With MS1, we obtain for antimony on the tin site (site 2 of 2) in K₃AuSn₄ in Pmmn, orthorhombic (1 out of 16) (remark: doubtful: it includes the strain energy of another functional's geometry) a substitution energy of 0.03 eV.
Calculations on neutral tantalum on the tungsten site (site 3 of 3) in TaW₃Se₈ in Pmm2, orthorhombic (24 atoms/cell) with LDA yield a near-Fermi-level density of states (DOS, window half-width ≈ 0.4 eV) of 0.443 states/eV per atom.
Calculations on niobium on the tungsten site in Hf₂W₂C₃Si in P6₃/mmc, hexagonal (doped with 25% niobium) with PBEsol yield a near-Fermi-level density of states (DOS, window half-width ≈ 0.4 eV) of 0.336 states/eV per atom.
Calculations on the (010) surface of FrRbO4 in C2/m (4.3 Å film) with MS0 yield an electron work function of 3.64 eV.
Calculations on platinum on the zirconium site in B1 zirconium mononitride (1 out of 27) with HSE06 yield a near-Fermi-level density of states (DOS, window half-width ≈ 0.4 eV) of 0.229 states/eV per atom.
Calculations on the (0 1 0) surface plane of Sr₂ZnPBi in P2₁/m, monoclinic (4.5 Å thick film) with HISS+SOC yield a calculated bandgap of 1.57 eV.
Calculations on InGaAl4Sb4As2 in Cm with r²SCAN yield a hole effective mass (harmonic mean over directions) of 0.142 m0 and an enthalpy of mixing ΔH_mix from the Cm end members InGaAl₄Sb₆ and InGaAl₄As₆ of 34.08 meV atom⁻¹.
With HSE12s, we obtain for a (001) slab of Ti₅Ru₆As (film thickness ~13 Å, plane indexed on the ordered lattice) a calculated bandgap of 0.00 eV.